DFT results

[MACE-MPA-0 (machine-learned potential)] YMnCo [#74], (001) biaxial strain, ε = +2%: cell volume per atom = 16.6 Å3/atom